With HSE06, we obtain for Hf on Al's site next to a vacancy of Al in theta-Al2O3 (space group C2/m) (charge 0, spin 1, on the Al site with 4 O at a mean 1.77 Å and the Al site with 4 O at a mean 1.77 Å, about Cs symmetry, nucleus: Al with 6 O at 1.86 to 2.02 Å, 1.89 Å from the atom with the most spin, mean of 2 alike) (remark: the ground state is unsure; the isotropic part lacks core polarization) a smallest-magnitude principal value of the ²⁷Al hyperfine tensor of -9.74 MHz, an intermediate-magnitude principal value of the ²⁷Al hyperfine tensor of -11.4 MHz and a principal ²⁷Al hyperfine coupling of largest magnitude of -11.5 MHz.
With HSE06, we obtain for a complex of a substitutional Ca impurity at the Al site and a substitutional Zn impurity at the Al site in wurtzite AlN (charge 0, spin 1, about C1 symmetry, nucleus: Al with 4 N at 1.86 to 1.88 Å, 5.32 Å from the atom with the most spin) (remark: the isotropic part lacks core polarization) a smallest-magnitude principal value of the ²⁷Al hyperfine tensor of -11.7 MHz, an intermediate-magnitude principal value of the ²⁷Al hyperfine tensor of -12.8 MHz and a principal ²⁷Al hyperfine coupling of largest magnitude of -12.9 MHz.